Calculated properties

MACE-MPA-0 (machine-learned potential) run on Pd2GaS3 (No. 8) finished: lowest q = 0 optical phonon frequency ν_opt (minus sign if imaginary) = 57.53 1/cm
HSE06 run on LaCoGa6 (No. 123) finished: lowest q = 0 optical phonon frequency ν_opt (minus sign if imaginary) = 71.29 1/cm
EAM (force field) run on Ag5Ni4 (No. 139) finished: lowest q = 0 optical phonon frequency ν_opt (minus sign if imaginary) = 47.80 1/cm
HSE06 run on Zr4NbC4 (No. 87) finished: lowest q = 0 optical phonon frequency ν_opt (minus sign if imaginary) = 184.7 1/cm
PET-OMat-S (machine-learned potential) run on Nb3WPt4Si4 (Pm) finished: lowest q = 0 optical phonon frequency ν_opt (minus sign if imaginary) = 81.53 1/cm
rVV10 run on coronene (C24H12), pressurized to 1 GPa finished: lowest q = 0 optical phonon frequency ν_opt (minus sign if imaginary) = 46.08 1/cm
SevenNet-0 (machine-learned potential) run on Zn4SSeTe2 (No. 12) finished: lowest q = 0 optical phonon frequency ν_opt (minus sign if imaginary) = -115.2 1/cm
Stillinger-Weber (force field) run on Cd5HgS5Te (P3m1) finished: lowest q = 0 optical phonon frequency ν_opt (minus sign if imaginary) = 34.87 1/cm
MACE-MPA-0 (machine-learned potential) run on InGa3As3Sb (No. 160) finished: lowest q = 0 optical phonon frequency ν_opt (minus sign if imaginary) = 32.43 1/cm
HSE06 run on AlW5 (No. 12) finished: lowest q = 0 optical phonon frequency ν_opt (minus sign if imaginary) = 125.6 1/cm
PBEsol run on HfZrSbP (No. 187) finished: lowest q = 0 optical phonon frequency ν_opt (minus sign if imaginary) = 85.99 1/cm
PBEsol run on AgAu3Al4O8 (No. 166) finished: lowest q = 0 optical phonon frequency ν_opt (minus sign if imaginary) = 88.88 1/cm
PBEsol run on HfZr5S6 (No. 189) finished: lowest q = 0 optical phonon frequency ν_opt (minus sign if imaginary) = 62.68 1/cm
PBEsol run on Sr3IrC3P2N (No. 6) finished: lowest q = 0 optical phonon frequency ν_opt (minus sign if imaginary) = 47.77 1/cm
PBEsol run on Ti2MoGe2 (No. 127) finished: lowest q = 0 optical phonon frequency ν_opt (minus sign if imaginary) = 101.4 1/cm
PET-OMat-S (machine-learned potential) run on MoNi3 (No. 194) finished: lowest q = 0 optical phonon frequency ν_opt (minus sign if imaginary) = 121.2 1/cm